Simulation summary

## TaVNb$_{2}$O$_{10}$ (Cm, #8), under an applied pressure of 2.5 GPa
r²SCAN results
remark: doubtful: the cells may differ in a second way, such as a distortion that only some of them made, so their differences needn't come from the stated change
calculated band gap: 1.40 eV

## BiSbTe$_{3}$, sheet, uniaxial ΔL/L$_{0}$ = +1.5% along the in-plane direction orthogonal to a shortest lattice vector
TPSS results
electron affinity: 4.37 eV

## In$_{6}$SbAs$_{2}$P$_{3}$ (P31m, #157), -1% equibiaxial strain in (0001)
GFN1-xTB (tight binding) results
lowest optical phonon at the zone centre (negative if imaginary): 19.76 cm⁻¹

## InLiO (P4/mmm, #123), +1.5% equibiaxial strain in (001)
MACE-MPA-0 (machine-learned potential) results
energy relative to the unstrained cell: 2.440 meV/atom
mean in-plane stress, positive in tension: 1.838 GPa

## ThRu$_{2}$Ge$_{2}$ (I4/mmm, #139), -0.8% [110] uniaxial strain
PBEsol results
lowest optical phonon at the zone centre (negative if imaginary): 89.77 cm⁻¹

## Ga$_{2}$AlN$_{3}$ (Cm, #8), -3% equibiaxial strain in (100)
PBE results
longest distance from N to its first shell of neighbours: 1.969 Å
strain normal to the (100) plane: 2.233 %

## Mg$_{2}$PBr (R3m, #160), -3% equibiaxial strain in (11$\bar{2}$0)
PBE results
energy relative to the unstrained cell: 6.000 meV/atom
mean in-plane stress, positive in tension: -1.152 GPa

## anatase TiO2 (I41/amd), -0.8% biaxial strain in the (100) plane
GFN1-xTB (tight binding) results
remark: doubtful
hole mass (harmonic mean over directions): 1.153 m_e
expt.: unstrained TiO2 (anatase, I41/amd): hole mass = 0.8 m_e (298 K)

## Ni$_{2}$NBr (P3m1, #156)
PBEsol results
density of states within about 0.2 eV of the Fermi level: 0.979 states/eV per atom

## PtNi2 (I4/mmm), -0.8% uniaxial strain along [110]
MEAM (force field) results
remark: doubtful: it relaxed to a cell whose proportions differ from the given one's by over 8%
volume: 12.5 Å³ per atom

## rock salt silicon carbide, +1.2% [111] uniaxial strain
PET-OMat-S (machine-learned potential) results
energy relative to the unstrained cell: 2.947 meV/atom
uniaxial stress, positive in tension: 9.207 GPa

## Al$_{3}$PAs$_{2}$ (P3m1, #156)
PBE results
formation energy: -0.53 eV per atom